Task: estimate the r2SCAN result for GaSi in F-43m, No. 216.
Answer: net spin moment 0.00 μB per atom

Q: What does r2SCAN give for Fe5Al in Cmmm?
A: The formation energy from the elements is -0.12 eV atom⁻¹.

Q: What does r2SCAN+U give for Ca<sub>2</sub>NbO<sub>6</sub>V in P2<sub>1</sub>/c, No. 14?
A: The V/N is 11.6 Å³/atom.

Task: estimate the r2SCAN result for Fr2Te in Fm-3m.
Answer: formation energy from the elements -1.15 eV atom⁻¹